Within RPBE//r2SCAN+rVV10, a neutral Y atom on Al's site in AlN(10-10) clean surface (1.23 nm² surface cell) (remark: r2SCAN+rVV10 missed its lab check; includes a rearrangement of the surface) is found to have a segregation energy from the sixth atomic layer to the third atomic layer (negative if favourable) of -0.49 eV.